r2SCAN+rVV10 predicts that an isolated Al2O3(100) slab of 4 cation layers built from the θ phase (C2/m) (indices defined for lattice constants 11.8, 2.9, 5.6 Å, nothing adsorbed) (remark: not checked against measurements) has a surface stress along the cell's 2.90 Å edge (positive if tensile) of 4.03 N/m, a surface stress perpendicular to the cell's 2.90 Å edge (positive if tensile) of 2.02 N/m and a magnitude of the shear surface stress along the cell's 2.90 Å edge of 0.00 N/m.